First-principles data

crystal  case  method  remark  activation barrier from the adsorbed state [eV]  apparent activation energy relative to the separated reactants [eV]
bare TiN(100)  reaction RuCpEt(CO)2 → RuC9H10O2* (in which its C bonds to the surface's N; RuCpEt(CO)2 = dicarbonyl(cyclopentadienyl)(ethyl)ruthenium), 1.16 nm² cell  rev-vdW-DF2//r2SCAN+rVV10  r2SCAN+rVV10 missed its lab check on barriers; the saddle may be that of another motion  0.82  -0.46